DFT (PBEsol) predicts that Al5Ni4Co [P4/mmm] has a bulk modulus of 178 GPa. SevenNet-l3i5 (machine-learned potential) gives Hg2OS [Cm] a bulk modulus of 67 GPa. DFT-LDA gives Sc2MgSe4 [I-42m] a bulk modulus of 27 GPa. DFT (PBEsol) predicts that HfTlKF6 [P312] has a bulk modulus of 18 GPa. DFT (PBEsol) predicts that TaSi2C3 [P3m1] has a bulk modulus of 214 GPa. Experimentally, ZrSiO4 (I41/amd) has a bulk modulus of 225 GPa (zircon). PET-OMAD-S (machine-learned potential) gives ZrSiO4 [I41/amd] a bulk modulus of 212 GPa. SevenNet-0 (machine-learned potential) gives Ni6PtPd2Mn3 [C2/m] a bulk modulus of 126 GPa. DFT (PBEsol) gives Al4NP2Bi [Pmm2] a bulk modulus of 75 GPa.